DFT results

| Formula | Symmetry | Case | Functional | Volume [Å³ per atom] |
|---|---|---|---|---|
| rhombohedral InScN$_{2}$ | No. 166 | biaxial ε$_{∥}$ = -1.2%, (0001) plane | PET-OMat-S (machine-learned potential) | 12 |